DFT results

With PBEsol, we obtain for manganese on the silicon site (Mn_{Si}) (site 1 of 3) in rhombohedral ordered Ge0.625Si0.375 (R3m, rhombohedral) (1 in 12) (remark: doubtful) a c-axis length of 38.57 Å.
With LDA, we obtain for the (10-11) surface of NiAl (P6/mmm) (10.5 Å film) a mean NN distance of 2.364 Å, a distance between the top and bottom atomic planes of the slab of 10.38 Å and a shortest interatomic distance d_min of 2.318 Å.
With PBEsol, we obtain for the (11-20) face of hexagonal LaGa2 (P6/mmm, hexagonal) (10.7 Å film) a specific surface energy of 1.4 J m⁻².
With PBE+D3(BJ), we obtain for a sheet of ZrSnSe4 (P2/m) (2 layers) a cleaving energy of 0.4 J m⁻².
Calculations on hexagonal ordered Al3Si0.5Ge0.5 (P-6m2, hexagonal) with MACE-MPA-0 (machine-learned potential) yield a G_H of 9.63 GPa, a Hill Young's modulus E_H of 27.51 GPa, a highest zone-center phonon frequency of the computed cell of 246.8 cm-1, an energy relative to the composition-weighted average of Al3Ge and Al3Si in their P63/mmc forms of 5.705 meV/atom and a Poisson's ratio from the Hill-averaged bulk and shear moduli of 0.429.
Calculations on the (100) surface of LaPt2GeSi (P4/nmm) (6.5 Å film) with PBE yield a calculated energy gap of 0.0 eV.
Calculations on the (11-20) face of hexagonal Hf2N2S (P63/mmc, hexagonal) (5.3 Å film) with PBEsol yield a specific surface energy of 1.6 J m⁻².
With PBEsol, we obtain for the (101) face of tetragonal LaBiOSe2 (P4/nmm, tetragonal) (7.9 Å film) (remark: doubtful: the gap is so narrow that the bands may be crossed or inverted) a calculated energy gap of 0.0 eV.